First-principles data

Task: estimate the rev-vdW-DF2 result for the band of the antisymmetric Si-C stretch of CH3 bonded to Si (mixed with the rock of CH3 bonded to Si; skeletal bend at Si bonded to two C, N and O; one mode per cell) at the reacting site after the step O-H* + SiMe3(NC4H8) → O-SiMe2(NC4H8)* + CH4 on α-cristobalite SiO2(101) surface with 4.9 single silanol groups per nm² (1.6 nm² cell) (remark: not checked against measurements; the product may have lower forms).
Answer: infrared intensity (per cell, field normal to the surface) 1.7 km/mol